At the r²SCAN on r²SCAN+rVV10 geometries level, an O atom (in Cl2H2MoNO; bonded to Mo) of the adsorbed product of the step O-MoOCl3* + NH3 → O-MoOCl2(NH2)* + HCl (earlier: MoOCl4 binds at O-H and loses Cl as HCl) on α-cristobalite SiO2(101) with 4.9 Q³ silanols/nm² (adsorbed at an areal density of 0.61/nm²) (remark: the product may have lower forms) shows a ground-state Bader charge of O of -0.69 e, a QTAIM charge of O in the presence of the core hole, including the hole's charge of -0.46 e and a Bader electron gain ΔN of the adsorbate in response to core ionization (overestimates the transferred charge) of 0.25.

At the r2SCAN level, a complex of a Ti atom occupying a Hf lattice site and an O self-interstitial in m-hafnia (charge state 0, at the O site coordinated by 3 Hf at 2.04–2.14 Å) shows a Bader charge on a single O atom at 3.5 Å from the defect centre of -1.35 e, a Bader charge on a single O atom at 3.8 Å from the defect centre of -1.28 e, a Bader charge on a single Hf atom at 4.0 Å from the defect centre of 2.65 e and a Bader charge on a single Hf atom at 4.1 Å from the defect centre of 2.65 e.

At the r2SCAN level, an oxygen divacancy in corundum (aluminum oxide) (q = +2) (remark: the vacancy's electrons may be shared out unevenly) shows a mean Bader charge per atom for 4 O atoms lying 3.8 Å from the defect center of -1.69 e.